First-principles data

the gas-phase dissociative ionization e⁻ + Si(vinyl)F2 → SiF2 + C2H3⁺ + 2 e⁻ by ωB97M-V//ωB97X-D3(BJ) (remark: not checked against measurements) => 0 K thermochemical threshold energy 10.38 eV